Calculated properties

rVV10 predicts that orthorhombic carbon dioxide [Pbcn] (at 4 GPa) has a mean electron effective mass of 0.78 electron masses.

r²SCAN predicts that monoclinic HgMnF2 [C2/m] (remark: doubtful: it includes the strain energy of another functional's geometry) has a formation energy of -2.08 eV per atom.

GGA-PBEsol gives rhombohedral ZnCd2MgTe4 [R3m] (R3m order with 20% unlike pairs) a calculated band gap of 0.83 eV.

DSH gives cubic Hg3BeS4 [P-43m] (at 1 GPa) a calculated band gap of 1.45 eV.

r²SCAN gives rhombohedral Ga7PAs4Sb2 [R3m] an elastic constant C44 of 38.33 GPa, a Poisson's ratio (Hill average) of 0.237, a Vickers hardness (empirical estimate) of 6.386 GPa, a longitudinal speed of sound in a polycrystal of 4.840 km/s, a transverse speed of sound in a polycrystal of 2.842 km/s and an elastic Debye temperature of 324.9 K.

r²SCAN predicts that monoclinic PdHf2Si2 [C2/m] has a density of 10.45 g/cm³, a mean distance to the nearest neighbour of 2.508 Å, a lattice constant a of 10.18 Å, a lattice constant b of 3.912 Å, a lattice constant c of 9.418 Å and a β of the conventional cell of 118.3 °.

AM05 gives tetragonal ZnSr4O5 [I4] (remark: doubtful) a hole mass (harmonic mean over directions) of 1.470 m_e.

optB86b-vdW+SOC gives tetragonal CoAu2Nb [P4/mmm] (on the lattice of NbIr2Co) a net magnetic moment of 0.00 μB per atom.

DFT-LDA gives a nanosheet of ZrHfS2Te2 (+1.5% uniaxial strain in its plane, at right angles to a shortest lattice vector, other dimensions held) a work function of 5.28 eV.

optPBE-vdW gives Na5Co2S4Br [I4mm] a largest spin moment on one atom of 1.799 μB.

PET-OMat-S (machine-learned potential) gives orthorhombic ordered HgS0.5Te0.5 [Pmc21] a shear modulus (Hill average) of 11.95 GPa, a Young's modulus (Hill average) of 32.68 GPa, a Poisson's ratio (Hill average) of 0.367, a longitudinal speed of sound in a polycrystal of 2.786 km/s, a transverse speed of sound in a polycrystal of 1.276 km/s and an elastic Debye temperature of 135.2 K.

PBEsol+U predicts that orthorhombic NiLu2O4 [Fmmm] has a net magnetic moment of 0.00 μB per atom.